We ran r2SCAN+U+rVV10 on (H3O)PbFe5(HSO4)6(SO4)6 (space group P1) (remark: the magnetic order is undecided) and found that its highest magnetic moment on any atom is 4.06 Bohr magnetons. When TlInTe (space group P-3m1) is calculated with r2SCAN+rVV10, the crystallographic density Dx is 7.64 g cm⁻³, the signed distance to the hull of all other phases (positive above) is 40 meV per atom, the cohesion energy is 2.79 eV atom⁻¹ and the DOS at the Fermi level is 0.22 per eV per atom.